Calculations on a (100)-oriented surface of tetragonal Pb2HfRuO6 (lead hafnium ruthenium oxide) in I4/m (5.6 Å thin film) with HSEsol (remark: doubtful: the run may have ended in a false, metastable or unconverged electronic or spin state) yield an ionization energy of 5.59 eV.